{"formula": "BaLaPd₂", "sg": "Pmmn", "xc": "r²SCAN, with faces that a learned potential relaxed and DFT didn't", "formation energy of a 5 nm particle, from slabs that a learned potential relaxed and DFT didn't [eV per atom]": -0.554}
{"formula": "CsTi₉AlSn₂Bi₄", "sg": "P6̄m2", "xc": "r²SCAN+rVV10, with faces that a learned potential relaxed and DFT didn't", "formation energy of a 5 nm particle, from slabs that a learned potential relaxed and DFT didn't [eV per atom]": -0.181}
{"formula": "Ni₇Zn₄Te₂", "sg": "P4mm", "xc": "r²SCAN, with faces that a learned potential relaxed and DFT didn't", "formation energy of a 5 nm particle, from slabs that a learned potential relaxed and DFT didn't [eV per atom]": -0.053}
{"formula": "CsHf₁₂Sb₄Te₄", "sg": "Cmmm", "xc": "r²SCAN+rVV10, with faces that a learned potential relaxed and DFT didn't", "formation energy of a 5 nm particle, from slabs that a learned potential relaxed and DFT didn't [eV per atom]": -0.416}
{"formula": "KNa₃B₃₂P₃₆", "sg": "P4̄m2", "xc": "r²SCAN, with faces that a learned potential relaxed and DFT didn't", "formation energy of a 5 nm particle, from slabs that a learned potential relaxed and DFT didn't [eV per atom]": -0.317}
{"formula": "ZnInGaO₄", "sg": "P2/m", "xc": "r²SCAN, with faces that a learned potential relaxed and DFT didn't", "formation energy of a 5 nm particle, from slabs that a learned potential relaxed and DFT didn't [eV per atom]": -1.793}
{"formula": "BGO (Bi₄Ge₃O₁₂)", "xc": "r²SCAN, with faces that a learned potential relaxed and DFT didn't", "formation energy of a 5 nm particle, from slabs that a learned potential relaxed and DFT didn't [eV per atom]": -1.491}
{"formula": "NaLiLa6Co4Zn2B4", "sg": "P4mm", "xc": "r²SCAN+rVV10, with faces that a learned potential relaxed and DFT didn't", "formation energy of a 5 nm particle, from slabs that a learned potential relaxed and DFT didn't [eV per atom]": -0.163}
{"formula": "Y₈C₃", "sg": "R3̄m", "xc": "r²SCAN+D4, with faces that a learned potential relaxed and DFT didn't", "formation energy of a 5 nm particle, from slabs that a learned potential relaxed and DFT didn't [eV per atom]": -0.065}
{"formula": "KCa₂La₂Fe₂TiSbO₁₂", "sg": "P1̄", "xc": "r²SCAN, with faces that a learned potential relaxed and DFT didn't", "formation energy of a 5 nm particle, from slabs that a learned potential relaxed and DFT didn't [eV per atom]": -2.675}
{"formula": "Bi₄Ti₃O₁₂", "sg": "I4̄3d", "xc": "r²SCAN, with faces that a learned potential relaxed and DFT didn't", "formation energy of a 5 nm particle, from slabs that a learned potential relaxed and DFT didn't [eV per atom]": -2.155}
{"formula": "Ba₂Pt", "sg": "P3̄m1", "case": "face: (0 0 1)", "xc": "r²SCAN, with faces that a learned potential relaxed and DFT didn't", "formation energy of a 5 nm particle, from slabs that a learned potential relaxed and DFT didn't [eV per atom]": -0.560}
{"formula": "perovskite GdRhO₃", "xc": "BEEF-vdW, with faces that a learned potential relaxed and DFT didn't", "formation energy of a 5 nm particle, from slabs that a learned potential relaxed and DFT didn't [eV per atom]": -1.939}
{"formula": "NdTaO₄", "sg": "P2₁/c", "xc": "r²SCAN, with faces that a learned potential relaxed and DFT didn't", "formation energy of a 5 nm particle, from slabs that a learned potential relaxed and DFT didn't [eV per atom]": -3.254}
{"formula": "alpha-NaFeO₂", "xc": "r²SCAN+U, with faces that a learned potential relaxed and DFT didn't", "formation energy of a 5 nm particle, from slabs that a learned potential relaxed and DFT didn't [eV per atom]": -1.719}
{"formula": "InGa₃Sb₄", "sg": "P4̄3m", "xc": "r²SCAN+rVV10, with faces that a learned potential relaxed and DFT didn't", "formation energy of a 5 nm particle, from slabs that a learned potential relaxed and DFT didn't [eV per atom]": -0.025}
{"formula": "In2Ti3Cl8", "sg": "R3m", "xc": "r²SCAN+rVV10, with faces that a learned potential relaxed and DFT didn't", "formation energy of a 5 nm particle, from slabs that a learned potential relaxed and DFT didn't [eV per atom]": -1.503}
{"formula": "Ba₃TiO₅", "sg": "I4/mcm", "xc": "PBEsol, with faces that a learned potential relaxed and DFT didn't", "formation energy of a 5 nm particle, from slabs that a learned potential relaxed and DFT didn't [eV per atom]": -2.870}
{"formula": "HgSe", "sg": "Pm", "xc": "r²SCAN+rVV10, with faces that a learned potential relaxed and DFT didn't", "formation energy of a 5 nm particle, from slabs that a learned potential relaxed and DFT didn't [eV per atom]": -0.105}
{"formula": "Laves phase CsBi₂", "sg": "Fd3̄m", "xc": "r²SCAN+rVV10, with faces that a learned potential relaxed and DFT didn't", "formation energy of a 5 nm particle, from slabs that a learned potential relaxed and DFT didn't [eV per atom]": -0.295}
{"formula": "SrAu", "sg": "Cmcm", "xc": "r²SCAN+rVV10, with faces that a learned potential relaxed and DFT didn't", "formation energy of a 5 nm particle, from slabs that a learned potential relaxed and DFT didn't [eV per atom]": -0.618}
{"formula": "Rb₅NaAl₃O₃(BO₃)₃", "sg": "P6̄", "xc": "r²SCAN, with faces that a learned potential relaxed and DFT didn't", "formation energy of a 5 nm particle, from slabs that a learned potential relaxed and DFT didn't [eV per atom]": -2.458}
{"formula": "LaFe2Si2C", "sg": "I4/mmm", "case": "face: (0 0 1)", "xc": "PBEsol, with faces that a learned potential relaxed and DFT didn't", "formation energy of a 5 nm particle, from slabs that a learned potential relaxed and DFT didn't [eV per atom]": -0.184}
{"formula": "TaRh5Bi2", "sg": "I4/mmm", "xc": "r²SCAN, with faces that a learned potential relaxed and DFT didn't", "formation energy of a 5 nm particle, from slabs that a learned potential relaxed and DFT didn't [eV per atom]": -0.068}